First-principles data

At the DFT-r2SCAN level, AuGe2 (Pnnm, No. 58) shows a reflectance (450 nm) of 66 %, a reflectance (550 nm) of 60 %, a reflectance (633 nm) of 59 % and a reflectance (650 nm) of 59 %.

At the DFT-HSE06 level, TmP5O14 (C2/c, No. 15) (remark: 4f levels left out) shows a calculated least direct gap of 7.56 eV.

At the DFT-r2SCAN level, BaLaAg2 (Pmn21) shows a bulk modulus of 36 GPa.

At the DFT-r2SCAN level, CrB-type PrNi shows a formation energy of -0.23 eV per atom. Experimentally, it has a formation enthalpy of -56.2 kJ/mol (CrB type).

According to DFT-r2SCAN, BiAuO2 (R-3m, No. 166) has an electron mass (in the ab plane) of 0.47 m_e and an electron mass (along c) of 0.44 m_e.

At the DFT-HSE06 level, K2TbYTe4 (P2/m, No. 10) (remark: 4f levels left out) shows a calculated least direct gap of 1.93 eV, a calculated band gap with spin-orbit coupling of 1.63 eV and a calculated least direct gap with spin-orbit coupling of 1.63 eV.

According to DFT-r2SCAN, Y3PdAu2In3 (P-62m) has a colour CIELAB (L*) of 77, a colour CIELAB (a*) of -1, a colour CIELAB (b*) of 5 and a colour CIELAB (C*) of 6.

According to DFT-r2SCAN, Eu2AgGa7 (P-4m2, No. 115) has a formation energy of -0.49 eV per atom.

According to DFT-r2SCAN, ScCrRu2C (P4/mmm) has an interband ε2 (0.5 eV) of 18, an interband ε2 (0.75 eV) of 15, an interband ε2 (1 eV) of 20, an interband ε2 (1.25 eV) of 20, an interband ε2 (1.5 eV) of 38 and an interband ε2 (2 eV) of 25.

According to DFT-HSE06, RaY2F8 (C2/m, No. 12) has a calculated least direct gap of 9.46 eV, a calculated band gap with spin-orbit coupling of 9.36 eV and a calculated least direct gap with spin-orbit coupling of 9.45 eV.

At the r²SCAN+rVV10 level, Ta2VS6 (Cm, No. 8) shows a mean Bader charge (Ta) of 1.95 e, a mean Bader charge (V) of 1.43 e and a mean Bader charge (S) of -0.89 e.

According to DFT-HSE06, LaPtF7 (P2_1/c, No. 14) has a calculated least direct gap of 4.81 eV, a calculated band gap with spin-orbit coupling of 4.58 eV and a calculated least direct gap with spin-orbit coupling of 4.58 eV.